Simulation summary

## Mg2RuO4 (P4122)
r2SCAN results
magnetic moment per atom: 0.00 μ_B/atom

## Sr5SnSe6 (C2/m)
r²SCAN and r²SCAN+rVV10 results
highest polar LO phonon frequency: 202 cm-1